Compound & Symmetry & System & Method & Shortest Nb–Se bond length, q = 0 [Å] & Nb off-site displacement, q = 0 [Å] \\
\hline
ordered Mg₀.₂₅Zn₀.₇₅Se & #215 & niobium on the magnesium site (NbMg), an ordered alloy & r2SCAN & 2.57 & 0.22 \\
ordered Mg₀.₁₂₅Zn₀.₈₇₅Se & #216 & niobium on the magnesium site (NbMg), an ordered alloy & HSE06 & 2.54 & 0.31 \\